Calculated properties

CdHg3S4 in Pm-3m by r2SCAN (remark: doubtful: the cell and its end members may not have kept one structure) -> ΔE_mix vs. Fm-3m CdS and Fm-3m HgS 4.849 meV atom⁻¹